Hf3NbCN3 (#47) was studied in GGA-PBEsol, where its K_0 equals 285 GPa. L12 Ni3Ge (uniaxial strain ε = +0.8% along [111]) was studied in GGA-PBEsol (remark: without LO-TO splitting), where its maximum zone-center phonon frequency (no LO-TO splitting) equals 299 1/cm. Mg2HfTiAg8 (Immm) was studied in GGA-PBEsol, where its ΔH_f equals -0.12 eV atom⁻¹. CaMg2Pd3 (P4/mmm) was studied in HSE (remark: doubtful), where its D(E) averaged from about 0.2 eV below to about 0.2 eV above E_F equals 0.295 states/eV per atom. BaSr3Li3AgAs4 (#8) was studied in PET-MAD-S 1.6 (machine-learned potential), where its V/N equals 24.9 A^3/atom. AgCu2Sn (I-4m2) was studied in GGA-PBEsol, where its V/N equals 15.3 A^3/atom. KTl2AlF6 (#225) was studied in BLYP (remark: doubtful: the cell is unstable against strain in DFT), where its polycrystalline longitudinal elastic wave velocity v_l equals 3.088 km/s, its transverse acoustic velocity v_T in polycrystalline form equals 1.358 km/s and its Debye temperature from elastic constants equals 174.8 K. Ga2AlSb3 (#20) was studied in GGA-PBEsol (remark: without LO-TO splitting), where its maximum zone-center phonon frequency (no LO-TO splitting) equals 313 1/cm. Within r²SCAN, ScHf5 (#189) is found to have a lowest zone-centre optic mode frequency (negative when imaginary) of 92.45 1/cm. Within GGA-PBEsol, NbRu2Zn (#225) (P = 10 GPa) is found to have a V/N of 13.7 A^3/atom. Within GGA-PBEsol, K4STe (#166) is found to have a V/N of 38.4 A^3/atom. La2Cu2GeSn (#187) was studied in r²SCAN, where its ΔH_f equals -0.69 eV atom⁻¹. Cs2LiScCl6 (#225) was studied in GGA-PBEsol, where its ΔH_f equals -2.14 eV atom⁻¹. Within GGA-PBEsol, Li2PdH6 (#225) is found to have a ΔH_f of -0.27 eV atom⁻¹. ZnMn4S2Te3 (#160) (constrained to the ZnCd4S2Te3 lattice) was studied in LDA, where its D(E) averaged from about 0.2 eV below to about 0.2 eV above E_F equals 0.494 states/eV per atom, its spin polarisation in the vicinity of the Fermi level equals -67.07 % and its largest atomic spin magnetic moment equals 4.397 Bohr magnetons. Al2S3 (C2/m) (on the lattice of Ga2S3) was studied in HLE17, where its calculated minimum direct energy gap equals 3.017 eV. As measured, unstrained Al2S3 (P61) has a band gap of 4.1 eV.